Simulation summary

When cesium germanium iodide (CsGeI3) (space group #127) (fixed CsSnI3 cell) is calculated with DFT (PBE), the mean distance to the nearest neighbour is 3.364 Å and the mean distance from the Ge site to its 6 nearest neighbours is 3.132 Å. When Cu4Zn (space group P-6m2) (+3.6% shear strain between [0001] and [11-20]) is calculated with DFT (PBE), the mean distance to the nearest neighbour is 2.545 Å, the shortest distance from Zn to its first shell of neighbours is 2.587 Å and the longest distance from Zn to its first shell of neighbours is 2.672 Å. When TiCo2Al (space group P4/mmm) (+2% biaxial strain in the (001) plane, other dimensions held) is calculated with DFT (PBE), the mean distance to the nearest neighbour is 2.566 Å, the shortest distance from Al to its first shell of neighbours is 2.572 Å and the longest distance from Al to its first shell of neighbours is 2.572 Å. When cubic perovskite rubidium zinc fluoride (under +0.75% shear between [110] and [001]) is calculated with DFT (PBEsol), the mean distance to the nearest neighbour is 2.224 Å, the shortest distance from F to its first shell of neighbours is 2.055 Å and the longest distance from F to its first shell of neighbours is 2.055 Å. We ran DFT (PBEsol) on Fe1 Mn1 Pd6 (space group #225) (+3% biaxial (001) strain at constant perpendicular cell length) and found that its mean distance to the nearest neighbour is 2.760 Å, its shortest distance from Pd to its first shell of neighbours is 2.760 Å and its longest distance from Pd to its first shell of neighbours is 2.800 Å. We ran r2SCAN meta-GGA on B1 Ga2 N4 Y1 (space group #156) (fixed ScGa2BN4 cell) and found that its mean distance to the nearest neighbour is 1.799 Å and its mean distance from the Y site to its 4 nearest neighbours is 2.104 Å. We ran DFT (PBEsol) on TiVCN (space group R3m) (on the lattice of TiNbCN) and found that its mean distance to the nearest neighbour is 2.150 Å and its mean distance from the V site to its 6 nearest neighbours is 2.154 Å. When Al1 La2 O6 Ru1 (space group #87) (uniaxial ε_[001] = +2.4%, ε⊥ = 0) is calculated with DFT (PBE), the mean distance to the nearest neighbour is 2.057 Å, the shortest distance from La to its first shell of neighbours is 2.521 Å and the longest distance from La to its first shell of neighbours is 2.745 Å. We ran DFT (PBE) on AlB2-type yttrium diboride (+2% biaxial (0001) strain at constant perpendicular cell length) and found that its mean distance to the nearest neighbour is 2.206 Å, its shortest distance from B to its first shell of neighbours is 1.941 Å and its longest distance from B to its first shell of neighbours is 1.941 Å. When cubic SrNbO3 (uniaxial ε_[001] = +2%, ε⊥ = 0) is calculated with DFT (PBEsol), the mean distance to the nearest neighbour is 2.181 Å, the shortest distance from Nb to its first shell of neighbours is 2.006 Å and the longest distance from Nb to its first shell of neighbours is 2.047 Å. When Ga1 N7 Sc6 (space group #71) (+1% biaxial (100) strain at constant perpendicular cell length) is calculated with DFT (PBEsol), the mean distance to the nearest neighbour is 2.217 Å, the shortest distance from N to its first shell of neighbours is 2.183 Å and the longest distance from N to its first shell of neighbours is 2.256 Å. When Ga3 P2 Sb1 (space group #156) (-3% biaxial (0001) strain at constant perpendicular cell length) is calculated with r2SCAN meta-GGA, the mean distance to the nearest neighbour is 2.367 Å, the shortest distance from Ga to its first shell of neighbours is 2.319 Å and the longest distance from Ga to its first shell of neighbours is 2.609 Å. We ran DFT (PBEsol) on Co1 Fe3 (space group #25) (fixed Ru3Co cell) and found that its mean distance to the nearest neighbour is 2.464 Å and its mean distance from the Fe site to its 12 nearest neighbours is 2.657 Å. When ScYGaN3 (space group P3m1) (on the lattice of ScInGaN3) is calculated with DFT (PBEsol), the mean distance to the nearest neighbour is 2.202 Å and the mean distance from the Y site to its 6 nearest neighbours is 2.315 Å. When C4 Ge2 Si3 Sn3 (space group #8) (+3% biaxial (001) strain at constant perpendicular cell length) is calculated with DFT (PBEsol), the mean distance to the nearest neighbour is 2.079 Å, the shortest distance from Ge to its first shell of neighbours is 2.336 Å and the longest distance from Ge to its first shell of neighbours is 2.654 Å. We ran DFT-LDA on Al7 Co1 Cu4 Ir4 (space group #35) (-2.25% biaxial (100) strain at constant perpendicular cell length) and found that its mean distance to the nearest neighbour is 2.470 Å, its shortest distance from Al to its first shell of neighbours is 2.453 Å and its longest distance from Al to its first shell of neighbours is 3.094 Å. When Br1 I1 Na6 O2 (space group #123) (+1% biaxial (100) strain at constant perpendicular cell length) is calculated with DFT (PBE), the mean distance to the nearest neighbour is 2.536 Å, the shortest distance from I to its first shell of neighbours is 3.322 Å and the longest distance from I to its first shell of neighbours is 3.386 Å. When an ultrathin sheet of molybdenum trioxide (MoO3) (biaxial in-plane strain ε = +0.75%) is calculated with DFT (PBEsol), the mean distance to the nearest neighbour is 1.762 Å, the height between the outermost atoms is 6.225 Å, the shortest distance from O to its first shell of neighbours is 1.672 Å and the longest distance from O to its first shell of neighbours is 1.940 Å. We ran DFT (PBE) on Be2YN2Cl (space group P-6m2) (+1.6% biaxial strain in the (0001) plane, other dimensions held) and found that its mean distance to the nearest neighbour is 2.035 Å, its shortest distance from Y to its first shell of neighbours is 2.390 Å and its longest distance from Y to its first shell of neighbours is 2.390 Å. When H4NF (space group P63mc) (+2.25% shear strain between [1-100] and [0001]) is calculated with DFT (PBE), the mean distance to the nearest neighbour is 1.153 Å, the shortest distance from F to its first shell of neighbours is 1.660 Å and the longest distance from F to its first shell of neighbours is 1.672 Å. When Mg1 Se2 Te3 Zn4 (space group #119) (fixed MgCd4Se2Te3 cell) is calculated with DFT (PBEsol), the mean distance to the nearest neighbour is 2.710 Å and the mean distance from the Zn site to its 4 nearest neighbours is 2.730 Å. When Hf2 S1 Se2 Te1 (space group #8) (uniaxial ε_[001] = +2.4%, ε⊥ = 0) is calculated with PBE+D3(BJ), the mean distance to the nearest neighbour is 2.662 Å, the shortest distance from S to its first shell of neighbours is 2.535 Å and the longest distance from S to its first shell of neighbours is 2.572 Å. When Ge1 N4 Si1 Sn2 (space group #7) (fixed Zn2GeSiN4 cell) is calculated with DFT (PBEsol), the mean distance to the nearest neighbour is 1.794 Å and the mean distance from the Sn site to its 4 nearest neighbours is 2.201 Å. When Mo2 S3 Se1 (space group #156) (uniaxial ε_[1-100] = +1%, ε⊥ = 0) is calculated with PBE+D3(BJ), the mean distance to the nearest neighbour is 2.423 Å, the shortest distance from Mo to its first shell of neighbours is 2.398 Å and the longest distance from Mo to its first shell of neighbours is 2.525 Å.